GGA-PBE predicts that Ni6Al5In4 [R3] has a density of states N(E) averaged over approximately EF ± 0.4 eV of 0.316 states/eV per atom and a Ni2In3–Ni2Al3 mixing energy (P-3m1 endmembers as reference) of 49.09 meV per atom.
GGA-PBEsol gives a neutral Na vacancy in α-NaAlO2 ((0001) biaxial strain ε = +1.2% (indexed on the ordered crystal's axes), 28 atoms per cell) a net spin magnetic moment per cell of 0.992 μB and a max. atomic spin moment ms of 0.107 μB.
r2SCAN+D3(BJ)-ATM predicts that Nb2Br7Cl [Cm] has a formation enthalpy of -1.31 eV atom⁻¹.
GGA-PBEsol predicts that the (100) surface of Ni2InBi [Pmn21] (6.0 Å film) has an average nearest-neighbor distance of 2.546 Å, a film thickness (nucleus to nucleus) of 4.528 Å and a minimum distance between any two atoms of 2.457 Å.